First-principles data

Calculations on a surface Hf atom (bonded to 6 O, and to O of the adsorbate; 1.9 Å below the adsorbate-free surface's top heavy atom) beside reacted hexafluoroacetylacetone (enol) (split into C5HF6O2 (on Hf) and H (on O)) on HfO2(-111) (monoclinic, hydroxylated, 2.3 terminal OH + 2.3 bridging OH + 2.3 H2O per nm²) (adsorbate coverage of 0.76 per nm²) with PBEsol ΔSCF on r²SCAN+rVV10 geometries (remark: its lab check passed, but had no case like this; its calibration, in a metal, may not carry over; other products may be lower; less sure for a transition metal in a compound) yield an EB(Hf 4f7/2) (adsorbate-free surface E_vac = 0, calibrated to one experimental line) of 20.95 eV.